Sc3In2GaN6 in R3 was studied in MACE-MPA-0 (machine-learned potential), where its energy of formation equals -0.91 eV/atom.
An ultrathin sheet of monoclinic VSn2S2Se4 in C2/m (1 layer) was studied in PBE+D3(BJ), where its density of states within about 0.2 eV of the Fermi level equals 0.511 states/eV per atom, its spin polarisation near the Fermi level equals 64.74 % and its largest spin moment on one atom equals 1.165 μB.
An ultrathin sheet of rhombohedral GeBi2Te4 in R3m (2 layers) was studied in vdW-DF2 (remark: doubtful), where its work function equals 4.50 eV.
Within rev-vdW-DF2, the point defect Sn_S[0] (next to 1 Mo and 2 Sn) in orthorhombic MoReSn2S8 (molybdenum rhenium tin sulfide) in Pmm2 (24-atom cell) is found to have a mean outward shift of the defect site's first shell of neighbours of 0.104 Å and a largest shift of a host atom of 1.124 Å.